First-principles data

Q: What does r²SCAN+U give for Zn5MnO4(BO3)2 (Pmc21)?
A: The electronic DOS at the Fermi energy is 0.11 per eV per atom.

Q: What does DFT (r2SCAN) give for Ca3Ga2 (C2/c)?
A: The electronic DOS at the Fermi energy is 0.56 per eV per atom.

Q: What does DFT (r2SCAN) give for AgAl (P21/m)?
A: The electronic DOS at the Fermi energy is 0.22 per eV per atom.

Q: What does DFT (r2SCAN) give for Ca2NiPdZn (Imm2)?
A: The electronic DOS at the Fermi energy is 0.45 per eV per atom.

Task: estimate the r²SCAN+rVV10 result for La6GeSb2Se3 (C2/m).
Answer: electronic DOS at the Fermi energy 0.35 per eV per atom

Q: What does DFT (r2SCAN) give for Mg6AuIn2 (P-62m)?
A: The electronic DOS at the Fermi energy is 0.37 per eV per atom.

Q: What does DFT (r2SCAN) give for Mn12Rh4N (P2/m)?
A: The electronic DOS at the Fermi energy is 0.44 per eV per atom.

Q: What does DFT (r2SCAN) give for ScNiIr2 (P4/mmm)?
A: The electronic DOS at the Fermi energy is 0.76 per eV per atom.

Task: estimate the DFT (r2SCAN) result for Sc6RhPd2 (Immm).
Answer: electronic DOS at the Fermi energy 0.80 per eV per atom

Task: estimate the DFT (r2SCAN) result for Mg2Ni3In (P63/mmc).
Answer: electronic DOS at the Fermi energy 0.55 per eV per atom

Q: What does DFT (r2SCAN) give for Y2Zn3Sn3 (Pmmm)?
A: The electronic DOS at the Fermi energy is 0.38 per eV per atom.

Q: What does DFT (r2SCAN) give for V4GeC2S (P-6m2)?
A: The electronic DOS at the Fermi energy is 0.67 per eV per atom.

Task: estimate the DFT (r2SCAN) result for Y2Pd3ZnSi4 (P-4m2).
Answer: electronic DOS at the Fermi energy 0.28 per eV per atom

Task: estimate the DFT (r2SCAN) result for Sc4Ir3Pt (P4/mmm).
Answer: electronic DOS at the Fermi energy 0.31 per eV per atom

Task: estimate the DFT (r2SCAN) result for Y2Mn2Cu15 (R-3m).
Answer: electronic DOS at the Fermi energy 0.44 per eV per atom

Q: What does DFT (r2SCAN) give for Sc2IrSi2 (C2/m)?
A: The electronic DOS at the Fermi energy is 0.52 per eV per atom.

Task: estimate the DFT (r2SCAN) result for LuAsSe (Pnma).
Answer: electronic DOS at the Fermi energy 0.011 per eV per atom

Task: estimate the r²SCAN+rVV10 result for Y6SnSb2 (P-62m).
Answer: electronic DOS at the Fermi energy 0.70 per eV per atom

Q: What does DFT (r2SCAN) give for NiCu4Sn (Pmmn)?
A: The electronic DOS at the Fermi energy is 0.43 per eV per atom.

Task: estimate the DFT (r2SCAN) result for VPd12Ag3 (P4/mmm).
Answer: electronic DOS at the Fermi energy 1.07 per eV per atom

Q: What does DFT (r2SCAN) give for La2Au3GaGe4 (P-4m2)?
A: The electronic DOS at the Fermi energy is 0.23 per eV per atom.

Q: What does DFT (r2SCAN) give for MnFe4B2P (I4/mcm)?
A: The electronic DOS at the Fermi energy is 0.58 per eV per atom.

Task: estimate the DFT (r2SCAN) result for LaPdIn4 (Cmcm).
Answer: electronic DOS at the Fermi energy 0.32 per eV per atom

Task: estimate the DFT (r2SCAN) result for Ce3Al4Si6 (P-3m1).
Answer: electronic DOS at the Fermi energy 0.43 per eV per atom